1. LuTiGe [P4/nmm]: DFT (r2SCAN) (remark: doubtful: it includes the strain energy of another functional's geometry) energy of formation -0.77 eV per atom
2. fluorite ZrO2: DFT-PBE energy of formation -3.38 eV per atom [experiment: ZrO2 (monoclinic, P21/c): formation enthalpy = -258.1 kcal/mol, or -3.731 eV/atom]